[GGA-PBEsol] w-GaN, (0001) film at -1% biaxial strain, uniform polarization reversal through the layered hexagonal structure (remark: the same calculation in r2SCAN+rVV10 missed its lab check; real films switch at far lower fields): intrinsic coercive field from the path's steepest slope (forward) = 48.9 MV/cm, intrinsic coercive field from the path's steepest slope (backward) = 48.9 MV/cm
[CCSD(T)//ωB97X-D3(BJ)] the gas-phase ion-pair formation e⁻ + AlH(NHtBu) → AlH⁻ + NHtBu⁺ (rearranged) + e⁻ (remark: not checked against measurements): thermochemical threshold energy at 0 K = 7.64 eV
[LAK on r²SCAN geometries] amorphous oxide of Ga and Zn in the atomic ratio 5:1, O atom (bonded to 3 Ga; 3.53 Å from the defect) at interstitial H (charge -1; as a hydroxyl; nearest metals Zn at 2.4 Å, Ga at 2.4 Å, Ga at 2.9 Å, Ga at 3.1 Å and Ga at 3.6 Å) (remark: such values missed their lab check; a learned potential made the glass; metals trap two of the electrons, and in HSE06 such forms are almost never as stable as charge +1; includes a lasting rearrangement of the glass): quadrupole coupling C_Q of ¹⁷O = 5.16 MHz
[rev-vdW-DF2] hydroxyl-terminated bixbyite In₂O₃(111) with 3.4 bridging OH groups per square nanometer, band of the skeletal bend at Mo bonded to Cl and three O (mixed with the skeletal bend at In bonded to six O; 3 modes per cell) at the reacting site after the step O-H* + MoO2Cl2 → O-MoO2Cl* + HCl, 1.8 nm² cell (remark: not checked against measurements; the product may have lower forms): infrared intensity (per cell, field normal to the surface) = 6.2 km/mol
[LAK ΔSCF on r²SCAN geometries] amorphous InGaZnO4, O atom (neighbours Ga at 1.90 Å (which has 3 O), In at 2.12 Å (5 O), In at 2.12 Å (5 O); 3.16 Å from the defect) at an O vacancy holding one H (charge -1; as H on metal; the missing O was bonded to 2 In and 1 Ga; nearest metals In at 1.9 Å, In at 2.5 Å, Ga at 3.1 Å, Ga at 3.7 Å and Ga at 3.8 Å) (remark: not checked against measurements; a learned potential made the glass; it may ionize in a larger cell; metals trap two of the electrons, and in HSE06 such forms are almost never as stable as charge +1; without the cell's charged background, about 0.2 eV higher per unit of positive charge): core-level O 1s binding-energy shift (relative to its element's mean in the defect-free film) = -0.87 eV
[r²SCAN+rVV10] one Pd atom on substrate-free monolayer 1H-MoTe₂ with an isolated O_Te point defect in the top Te sublayer, where it lands from above (remark: this method missed its lab check): height above the sheet's mid-plane = 2.82 Å
[scalar-relativistic PBE0] an isolated pair of neutral Ar and Lu atoms, lowest electronic state found, relative to the separate atoms (remark: not checked against measurements): interaction energy (0.7 Å apart) = 553.4 eV, interaction energy (0.8 Å apart) = 340.9 eV, interaction energy (0.9 Å apart) = 214.4 eV, interaction energy (1 Å apart) = 138.8 eV, interaction energy (1.1 Å apart) = 92.71 eV, interaction energy (1.2 Å apart) = 63.07 eV
[r²SCAN ΔSCF on r²SCAN+rVV10 geometries] pristine ruthenium (0001) substrate, C atom (in C6H18HfN3; bonded to 3 H and N; C-N 1.44 Å) of the adsorbed product of the step Hf(NMe2)4 → Hf(NMe2)3* + NMe2*, coverage 0.99 per nm² (remark: not checked against measurements; the product may have lower forms; the hole is probably overscreened in this small cell; a charge-transfer final state, so the main line may lie higher): core-level C 1s binding-energy shift (relative to C bonded to 3 H and N in gaseous Hf(NMe2)4, after adding the adsorbate-free surface's work function) = -0.21 eV, final-state (screening) part of the C 1s shift (relative to C bonded to 3 H and N in gaseous Hf(NMe2)4, after adding the adsorbate-free surface's work function) = -1.67 eV
[scalar-relativistic LDA] pair of neutral Mn and Cd atoms in vacuum, lowest electronic state found, classical scattering by the repulsive part of the potential, by centre-of-mass energy (remark: not checked against measurements): momentum-transfer cross section (at 100 eV) = 4.26 Å², momentum-transfer cross section (at 300 eV) = 2.58 Å², momentum-transfer cross section (at 1000 eV) = 1.40 Å², momentum-transfer cross section (at 3000 eV) = 0.750 Å²
[ωB97M-V/SMD//B3LYP-D4 with no outer waters] VO₂(H₂O)₄+ + H₄SiO₄ = VO(H₃SiO₄)(OH)(H₂O)₃+ + H₂O (aqueous), ligand, in any protonation state: silicate (remark: not checked against measurements, and ωB97M-V/SMD's mean absolute error on binding constants is 8.1 log units): log10 of the equilibrium constant at 25 °C = 0.0, standard Gibbs energy of reaction at 25 °C = 0.0 kJ/mol
[HSE06] diamond cubic silicon (space group No. 227), substitutional cadmium, in its lowest form at each charge (remark: the spin is unsure; a charge isn't stable at this strain): change in formation energy at -2% biaxial strain in the (001) plane in the most favourable orientation (charge +1, Fermi level at the valence band top) = 240 meV, change in formation energy at +2% biaxial strain in the (001) plane in the most favourable orientation (charge +1, Fermi level at the valence band top) = -41 meV
[HSE06 on r²SCAN+rVV10 geometries] anatase cell of 8 TiO₂ units in which yttrium replaces 1 of the titanium atoms and fluorine replaces 1 of the oxygen atoms, lowest arrangement found, stress-free, space group Cm (remark: not checked against measurements; functionals give different space groups): calculated band gap = 3.65 eV